| Formula | System | Theory | Remark | Transition level above valence band of amorphous InGa3Zn2O8 (+4/+3) [eV] |
|---|---|---|---|---|
| N_O near the a-HfO₂/a-InGa₃Zn₂O₈ interface | 1.5 Å from interface 1 in a-InGa₃Zn₂O₈, coordinated by 2 Ga and 1 Hf | TASK | one site in one model; the glass itself may hold the carrier; a nearby site is lower; a lower state of another sort isn't counted; includes a wider rearrangement of the stack; not converged with the cell's size; an unsure charge correction; its depth differs with its charge; the same calculation in HSE06 missed its lab check | 1.80 |
| W substituting for Ga, with H added, near the a-Al₂O₃/a-InGa₃Zn₂O₈ interface | z = 6.4 Å into amorphous InGa₃Zn₂O₈, with z = 0 at interface 1 | HSE06 | one site in one model; the glass itself may hold the carrier; includes a wider rearrangement of the stack; an unsure charge correction; not checked against measurements | 2.45 |